Simulation summary

When a Zn–vacancy defect pair (Zn_Ga–V_As) in GaAs (most stable geometry for each charge state) is calculated with HSE06, the thermodynamic transition level ε(+2/0) relative to the valence band maximum at a hydrostatic volumetric strain of -1.5% is 0.238 eV, the thermodynamic transition level ε(+2/0) relative to the valence band maximum at a hydrostatic volumetric strain of +1.5% is 0.443 eV, the (+2/0) transition level above the valence band maximum under -2% biaxial (001) in-plane strain, for the lowest-energy orientation is 0.043 eV, the (+2/0) transition level above the valence band maximum under +2% biaxial (001) in-plane strain, for the lowest-energy orientation is 0.331 eV, the thermodynamic transition level (+2/0) relative to the valence band maximum, uniaxial stress along [110] giving -1% strain, energetically preferred orientation is 0.212 eV and the thermodynamic transition level (+2/0) relative to the valence band maximum, uniaxial stress along [110] giving +1% strain, energetically preferred orientation is 0.342 eV.